Task: estimate the r2SCAN+rVV10 result for a single Ru adatom on W(110) with Au in a quarter of its top layer (remark: the adatom is metastable, as it's lower once it enters or rearranges the surface; the added element's arrangement is assumed).
Answer: d$_{min}$(adatom–W) at the lowest-energy adsorption site 2.41 Å, height h at the preferred adsorption site, above the top atom of the clean surface 1.38 Å, Bader charge at the most stable site -0.52 e and absolute value of the Hirshfeld-projected spin moment on the adatom, most stable site 0.00 μ_B